Simulation summary

compound & system & functional & remark & VBM depth below vacuum [eV] \\
\hline
Sb$_{2}$Se$_{2}$Te & 2D form, biaxial in-plane strain ε = +3% & LDA & doubtful & 5.72 \\
lead(II) selenide & 2D form, biaxial in-plane strain ε = +1% & LAK & - & 4.61 \\
Hf$_{2}$TiSnS$_{8}$ & 2D form, +1% in-plane uniaxial strain perpendicular to the shortest lattice vector & HSEsol & doubtful: the step to a band edge, which was taken from another method's bands, may not hold here & 6.95 \\
GeBiSbTe4 & sheet, -2% uniaxial strain in its plane, at right angles to a shortest lattice vector & PBEsol & doubtful & 5.17 \\
BiSbSe$_{3}$ & 2D form & PBE & - & 5.64 \\
ordered Sn$_{0.5}$Ge$_{0.5}$Sb$_{2}$Te$_{4}$ & 2D form & PBEsol & - & 4.66 \\
ordered WS$_{1.5}$Se$_{0.5}$ & 2D form, +1% uniaxial strain along the shortest lattice vector & vdW-DF-cx & doubtful & 5.45 \\
Pb3SO6 & sheet & LDA & - & 6.09 \\
HfS2 & sheet, +1% uniaxial strain along a shortest lattice vector & PBE & - & 6.42 \\
GaTe & sheet, on the lattice of GaSe & PBE & - & 4.49 \\
ZnSnBr$_{6}$ & 2D form & RPBE+D3 & - & 7.06 \\
LiBiBr4 & sheet, -0.5% biaxial strain in its plane & PBE & - & 7.04 \\